| crystal | symmetry | case | expt. | method | optical absorption threshold at 10 per micron [eV] | spectral reflectance at 589 nm [%] | real refractive index (589 nm) | Im(ñ) at 589 nm | real refractive index (193 nm) | Im(ñ) at 193 nm |
|---|---|---|---|---|---|---|---|---|---|---|
| chalcopyrite BCuSe2 | - | - | - | r2SCANh | 3.285 | 26.04 | 3.084 | 0.000 | 2.724 | 1.268 |
| hexagonal LiO | P6_3/mmc | - | - | HSE06 hybrid DFT | 7.001 | 5.560 | 1.617 | 0.000 | 1.784 | 0.104 |
| Ba2GeO6Zr | P4/mmm | - | - | revTPSS | 4.265 | 15.41 | 2.292 | 0.000 | 2.063 | 0.900 |
| O6SSb2 | Ccce | at the lattice parameters of Sb2SeO6 | - | DFT (PBEsol) | 2.948 | 21.77 | 2.749 | 0.006 | 1.754 | 1.814 |
| MoS2 | P-6m2 | under an applied pressure of 2 GPa | MoS2 (hexagonal, P63/mmc) at ambient pressure: refractive index 4.7 (at 589 nm, single value for anisotropic crystal) | AK13 | 1.854 | 40.46 | 4.364 | 0.738 | 1.379 | 2.377 |
| Al5As4InP2 | P3m1 | under an applied pressure of 4 GPa | - | DD-r2SCANH | 3.758 | 24.68 | 2.975 | 0.000 | 2.156 | 3.089 |
| AsClSe | P2_1/m | - | - | HSEsol | 2.454 | 34.66 | 3.853 | 0.193 | 0.615 | 2.198 |
| AlGa4InN6 | P3 | -1.5% [0001] uniaxial strain, lateral dimensions fixed | - | HSE06 hybrid DFT | 4.234 | 15.13 | 2.273 | 0.000 | 2.774 | 0.748 |
| K2AgAsSeS3 | Cm | - | - | HSE06 hybrid DFT | 2.456 | 21.30 | 2.714 | 0.009 | 2.239 | 1.107 |
| H2Ca2O3 | P-3m1 | +0.8% uniaxial strain along [11-20] | - | r2SCAN+rVV10 | 5.595 | 7.153 | 1.730 | 0.000 | 1.905 | 0.439 |
| O3PdTe | P2_1/m | ε_biax = +2% in the (001) plane, all other strains zero | - | rev-vdW-DF2 | 1.735 | 27.85 | 2.947 | 0.872 | 1.663 | 1.434 |
| N | C222_1 | under an applied pressure of 2 GPa | N2 (solid) at ambient pressure: refractive index 1.22 (4 K) | r2SCAN+D3(BJ) | 8.118 | 4.130 | 1.510 | 0.000 | 1.690 | 0.000 |
| MgO8Sb4 | P-1 | - | - | r2SCAN meta-GGA | 2.616 | 21.04 | 2.695 | 0.004 | 1.817 | 1.413 |
| GeMgO5Sc2 | P3m1 | - | - | r2SCAN+rVV10 | 2.942 | 17.18 | 2.416 | 0.000 | 2.410 | 1.592 |
| CdMg3S4 | Pmm2 | - | - | HSE06 hybrid DFT | 4.737 | 12.20 | 2.073 | 0.000 | 2.901 | 0.941 |
| OSr2Te | P4/nmm | - | - | MGGAC | 3.888 | 13.95 | 2.192 | 0.000 | 2.468 | 1.511 |